Simulation summary

4H-SiC in P63mc, interstitial N next to interstitial N, 4H polytype, charge +1, spin 1/2, about C1 symmetry, nucleus: C with 4 Si at 1.79 to 1.91 Å, 2.79 Å from the atom with the most spin / DD-PBE0 on HSE06 geometries (remark: this charge is never the stable one) / isotropic HFCC for ¹³C: 20.7 MHz / dipolar part of the ¹³C hyperfine interaction, (A∥ − A$_{iso}$)/2: 3.50 MHz / local spin population from Voronoi analysis: 0.032 electrons
amorphous Si$_3$N$_4$ surface with 4.3 NH$_2$ nm⁻² and 4.3 NH nm⁻², tricarbonyl(2,3-dimethylbutadiene)ruthenium adsorbed on a full inhibitor layer of acetylacetone (enol) (bound by Hacac + NH2* → C5H7O2* + NH3; 3.4 per nm²), less one molecule per cell,, 1.16 nm² cell / HSE06-D3(BJ)//r2SCAN+rVV10 (remark: not checked against measurements; one patch of a glass that a learned potential made; the slab has a lower form) / energy change on adsorption of the intact molecule (negative if bound): -0.71 eV
gaseous benzenethiol (PhSH), C atom (bonded to 2 C and S), isolated molecule / r2SCAN ΔSCF on r2SCAN+rVV10 geometries / carbon 1s ionisation energy referred to the vacuum level and calibrated against one measured line: 291.15 eV / C 1s XPS peak shift in binding energy, referenced to C with 4 bonded H neighbours in CH$_4$ vapour: 0.31 eV / C 1s XPS shift due to initial-state effects, relative to C with 4 bonded H neighbors in CH$_4$ vapor: 1.92 eV / electronic relaxation part of the carbon 1s XPS shift, referenced to C attached to 4 H in CH$_4$ vapour: -1.61 eV
Rh growth on Rh(111) by thermal ALD with successive exposures to Rh(hexafluoroacetylacetonate)(CO)$_2$, O$_2$ and H$_2$, doses: 10 Pa for 2 s then 100 Pa for 10 s then 100 Pa for 10 s, with 5 s purges, hfac: hexafluoroacetylacetonate / a mean-field microkinetic model on optB88-vdW//rev-vdW-DF2 (worse than guessing on published processes) (remark: this model missed its lab check; depends on steps whose barriers are unknown; the model has no sink for the precursor's carbon, so any that stays limits growth; self-limited growth) / net growth per cycle (GPC) of Rh at 200 °C: 3.2 atoms/nm² / net growth per cycle (GPC) of Rh at 300 °C: 3.3 atoms/nm² / net growth per cycle (GPC) of Rh at 400 °C: 4.0 atoms/nm²
initially clean bixbyite In$_2$O$_3$(111) with 13.5 adsorbed H atoms per nm², removal of one surface atom as H2O(g), 1.78 nm² cell / r2SCAN+rVV10 (remark: not checked against measurements; a rebuilt layer, which a real surface needn't reach; an upper bound; electrons probably enter the slab's conduction band, so it's sensitive to the cell and method) / removal energy at the easiest site found, with any ligands taken from the surface: 1.45 eV
YF3(010), reaction YH3* → Y vacancy + YH3(g) at a top Y atom (originally bonded to 8 F), 1.66 nm² cell / ωB97M-V//r2SCAN+rVV10 (remark: not checked against measurements) / ΔE$_{des}$ of the etch product: 6.64 eV
AlN (wurtzite), Er content 4.17% of cation sites, stress-free, one quasi-random Al46Er2N48 cell, lowest unconstrained path found for polarization reversal in 48 formula units / r2SCAN+rVV10 (remark: 4f levels left out) / saddle-point volume per cation site: 21.65 Å³ / axial ratio c/a at the transition state: 1.615 / calculated band-gap energy (at the transition state): 4.15 eV
wurtzite Al0.75Sc0.25N with Zr on 6.25% of the cation sites and compensating vacancies on 2.08% of the cation sites, (0001) film at +1% biaxial strain, one quasi-random Al32Sc12Zr3N48 cell, single domain / r2SCAN+rVV10 / frozen-ion piezoelectric stress coefficient e33: -0.36 C/m² / e33 − e33^(0), with e33^(0) the clamped-ion term: 3.29 C/m² / elastic constant C33 without internal-strain relaxation: 362 GPa
2H-WSe$_2$ in No. 194, Cl–Cl complex (ClSe–ClSe), 2H polytype, at the measured lattice, charge 0, atom: Cl with 3 W at 2.52 to 2.53 Å and 6 Se at 3.24 to 3.25 Å, part of the defect / r2SCAN / QTAIM atomic charge of Cl in the ground state: -0.54 e
amorphous Al$_2$O$_3$ with 7.2 OH/nm², reaction C4H10O3P* + H2 → BuPO3H2 + H* at a full inhibitor layer of butylphosphonic acid (bound by BuPO3H2 + OH* → PC4H10O3* + H2O; 5.4 per nm²), 1.11 nm² cell / ωB97M-V//r2SCAN+rVV10 (remark: r2SCAN+rVV10 missed its lab check on layers' densities and losses; one patch of a glass that a learned potential made; other bonds change too; the reference surface relaxed to a lower form; the slab has a lower form) / ΔE$_r$ for non-interacting reactants going to non-interacting products: 2.84 eV / energy of desorption of the volatile product: 1.20 eV
reactant complex of the gas-phase reaction Hf(N(CH3)2)3Cp + HOSiH2OSiH2OH → Hf(OSiH2OSiH2OH)(N(CH3)2)3 + CpH, singlet; second reactant: a molecular model of a pair of neighbouring silanols; surface modeled: silica / PBE0-D3(BJ)//ωB97X-D3(BJ) (remark: not checked against measurements) / H$_{rel}$ (298 K, separated reactants as zero): -77.0 kJ/mol
α-quartz SiO2 in P3221, C on Si's site next to Sn on Si's site, charge +1, C1 symmetry, local vibrational mode: the 2nd highest of 2 / r2SCAN (remark: its lab check passed, but had no case like this) / change in harmonic wavenumber when the defect's carbon-12 atom is replaced by carbon-13: -37.1 cm⁻¹
Ge-substituted SnO$_2$ (P42/mnm, 3.12% of the Sn sublattice, dopant concentration 8.6×10²⁰ cm⁻³), periodic array of neutral dopants, at the undoped r2SCAN lattice, site symmetry mmm / r2SCAN (remark: not checked against measurements) / average first-shell distance around germanium: 1.942 Å / smallest first-neighbour distance around germanium: 1.936 Å / longest bond length around Ge: 1.954 Å / displacement of the Ge atom from its ideal lattice site: 0.00 Å / average first-nearest-neighbor (1NN) distance at the host site prior to substitution: 2.064 Å
diamond cubic Si, substitutional Pd atom (PdSi) / DD-RSH-CAM (remark: unreliable, as a larger cell changes the relaxation energy greatly) / average phonon energy for hole capture in charge state -1: 37 meV
isolated Mn adatom on the clean p(2×2) buckled-dimer Ge(100) surface, including any reaction with the surface / r2SCAN+rVV10 (remark: this method missed its lab check; an atom lies within the surface; it reacts with the surface, and a lower structure may well be missing) / binding energy relative to the free atom (positive = bound): 2.76 eV
Ga/F co-substituted polar orthorhombic ZrO$_2$, Ga at 6.25% of the cation sublattice and F at 3.12% of the anion sublattice, stress-free, one quasi-random Zr30Ga2O62F2 cell, single domain, axis 1 the long one and 3 along the polarization as counted from fluorite / HSE06 (remark: not checked against measurements) / elastic tensor component C$_{11}$: 295 GPa / elastic tensor component C$_{22}$: 384 GPa / elastic tensor component C$_{33}$: 394 GPa / elastic tensor component C$_{23}$: 129 GPa / elastic tensor component C$_{13}$: 87 GPa / elastic tensor component C$_{12}$: 108 GPa